We ran GGA-PBEsol on the (001) facet of NbPS (Immm) (thickness t = 17.9 Å) and found that its ⟨d_NN⟩ is 2.439 Å, its extent of the slab's atomic coordinates along the surface normal is 16.59 Å and its shortest nearest-neighbor distance is 2.232 Å.
When the (001) facet of AlN (Fm-3m) (thickness t = 6.1 Å) is calculated with GGA-PBEsol, the ⟨d_NN⟩ is 2.008 Å, the extent of the slab's atomic coordinates along the surface normal is 4.129 Å and the shortest nearest-neighbor distance is 1.994 Å.
We ran GGA-PBEsol on the (010) facet of Al₂In₃P₄Sb (Cm) (thickness t = 4.1 Å) and found that its ⟨d_NN⟩ is 2.418 Å, its extent of the slab's atomic coordinates along the surface normal is 3.545 Å and its shortest nearest-neighbor distance is 2.294 Å.
We ran PBE+D3(BJ) on a freestanding sheet of As₂Te₃ (C2/m) (3-layer-thick film) and found that its ⟨d_NN⟩ is 2.742 Å, its height difference Δz between the highest and lowest atoms is 20.23 Å and its mean layer spacing is 7.012 Å.